crystal, symmetry, case, method, remark, result
"(111) facet of MgO, hydroxylated to 13.1 bridging OH per nm²", -, "C atom (in C6H18HfN3; bonded to 3 H and N; one of 6 alike) of the adsorbed product of the step O-H* + Hf(NMe2)4 → O-Hf(NMe2)3* + HNMe2, coverage 1.09 per nm²", PBEsol ΔSCF on r2SCAN+rVV10 geometries, not checked against measurements; the product may have lower forms, "C 1s core-level shift (CLS) vs. C bonded to 3 H and N in gas-phase TDMAH, averaged over 8 such atoms -2.67 eV"
diamond cubic Si, Fd-3m, "C on Si's site next to C on Si's site, net spin 1 μB at charge -1 and 0 μB at charge -2", HISS, "the pair isn't bound at some charges; such barriers missed their lab check, and real ones can be far lower", "classical barrier for electron capture at charge state -1 (configuration-coordinate diagram) 0.00 eV; ΔEb for e⁻ capture (Marcus), initial charge state -1 0.00 eV; Marcus barrier for valence-band hole capture by the -2 charge state 1.63 eV"
tantalum nitride (TaN), P-6m2, "I hopping between interstitial positions, at rest I takes a site of N and pushes that atom out, at the highest saddle for diffusion in three dimensions, I next to 2 N and 3 Ta, host N displaced off the lattice sites", r2SCAN meta-GGA, "rough, from a coarse k-mesh", defect relaxation volume 37.0 Å3
HfO2, Pca21, "Zr on Hf's site, charge -1, spin 1/2, about C1 symmetry, nucleus: Hf with 7 O at 2.06 to 2.22 Å, 3.51 Å from the atom with the most spin", r2SCAN on HSE06 geometries, hardly checked against measurements for such a metal; the electron may be partly the host's own; the isotropic part lacks core polarization, isotropic hyperfine coupling constant of ¹⁷⁷Hf 23.2 MHz; ¹⁷⁷Hf dipolar HFC A_dip (A∥ = A_iso + 2A_dip) -0.74 MHz
Ru(C6H6)(chd) adsorbed on Al-terminated RuAl(100) precovered with 1.9 CH3CH(CH2)CH3 per nm², -, "1.61 nm² cell, chd: 1,3-cyclohexadiene", RPBE//rev-vdW-DF2, the same calculation in rev-vdW-DF2 missed its lab check on clean surfaces, E_ads (negative if bound) 0.66 eV
amorphous 1:4:1 indium-gallium-zinc oxide, -, "O atom (bonded to 3 Ga; 3.38 Å from the defect) at interstitial H (charge -1; as H on metal; nearest metals Ga at 1.7 Å, Zn at 1.9 Å, Ga at 2.5 Å, Ga at 2.6 Å and Ga at 3.2 Å)", HSE06 on r2SCAN geometries, such values missed their lab check; a learned potential made the glass; usually not the lowest form at this charge, C_Q (e²qQ/h) of ¹⁷O 5.60 MHz
rutile TiO2, P42/mnm, "Pt on Ti's site, charge +2, spin 1, about C1 symmetry, nucleus: O with 3 Ti at 1.92 to 1.99 Å, 2.77 Å from the atom with the most spin, mean of 2 alike", r2SCAN on HSE06 geometries, "the sign means little, as η is near 1", ¹⁷O quadrupole coupling constant 1.11 MHz
rutile germanium dioxide, -, "Fe_Ge defect, charge +1, spin 3/2, about D2h symmetry, nucleus: O with 1 Fe at 1.84 Å and 2 Ge at 1.90 to 1.97 Å, 1.84 Å from the atom with the most spin, mean of 4 alike", r2SCAN on HSE06 geometries, in a test radical the isotropic part was over 25% off the all-electron value, ¹⁷O hyperfine coupling (Axx + Ayy + Azz)/3 -6.41 MHz; uniaxial hyperfine constant b of the oxygen-17 nucleus (A∥ = a + 2b) -6.06 MHz
a-InZnO (In:Zn = 1:1), -, "O atom (bonded to 4 In; 3.56 Å from the defect) at an O vacancy (charge +2; the missing O was bonded to 2 In and 2 Zn; nearest metals Zn at 2.1 Å, In at 2.3 Å, Zn at 2.5 Å, In at 3.0 Å and In at 3.6 Å)", r2SCAN meta-GGA, "not checked against measurements; a learned potential made the glass; includes a lasting rearrangement of the glass; without the cell's charged background, about 0.2 eV higher per unit of positive charge; with the core hole its sign may differ", "O 1s XPS binding energy shift (initial-state approximation) referenced to the mean of all O sites in the defect-free film -0.21 eV; ΔEB(O 1s, initial state) with respect to the same site in the defect-free cell -0.30 eV"
N_O centre near the interface of Al2O3-capped GaN(0001), -, "1.1 Å into the amorphous Al2O3 from interface 1, the Ga face, (0001), of GaN against Al2O3, at a site bonded to 2 Al + 1 Ga", r2SCAN meta-GGA, one site in one model; shallow levels aren't counted, preferred charge state in the p-type limit (Fermi level at the GaN VBM) 0.00 e; stable charge state at the CBM of GaN -1 e
a-InZnO (In:Zn = 1:2), -, "In atom (bonded to 5 O; 3.88 Å from the defect) at an O vacancy (charge 0; the missing O was bonded to 1 In and 3 Zn; nearest metals Zn at 1.5 Å, Zn at 1.7 Å, Zn at 1.8 Å, In at 2.8 Å and In at 2.9 Å)", LAK on r2SCAN geometries, "such values missed their lab check, which had only other elements; a learned potential made the glass", ¹¹⁵In quadrupole coupling C_Q (eQV_zz/h) 159 MHz
amorphous form of In2O3, -, "O atom (bonded to 4 In; 3.83 Å from the defect) at interstitial H (charge +1; as a hydroxyl; nearest metals In at 2.4 Å, In at 2.7 Å, In at 2.8 Å, In at 2.9 Å and In at 3.7 Å)", HSE06 on r2SCAN geometries, such values missed their lab check; a learned potential made the glass, C_Q (e²qQ/h) of ¹⁷O 2.14 MHz